DFT results

[r2SCAN+rVV10 with HSE06 band edges] Bi2Te3(0001)/NdNbO4(22-1) interface, fit 2 (remark: 4f levels left out): barrier height for holes going from Bi2Te3 to NdNbO4 = 2.14 eV, barrier height for electrons going from NdNbO4 to Bi2Te3 = -2.78 eV
[r2SCAN+rVV10 with HSE06 band edges] P-3m1 Sm2O2Se(01-11) on Pm-3m SrTiO3(100) (remark: 4f levels left out): barrier height for holes going from Sm2O2Se to SrTiO3 = 1.62 eV, barrier height for electrons going from SrTiO3 to Sm2O2Se = 1.26 eV
[r2SCAN+rVV10 with HSE06 band edges] VS4(010)/HfSe3(001) interface: barrier height for holes going from VS4 to HfSe3 = -0.131 eV, barrier height for electrons going from HfSe3 to VS4 = 0.601 eV
[r2SCAN+rVV10 with HSE06 band edges] Si2N2O(110)/CuInSe2(101) interface: barrier height for holes going from Si2N2O to CuInSe2 = -1.99 eV, barrier height for electrons going from CuInSe2 to Si2N2O = 3.92 eV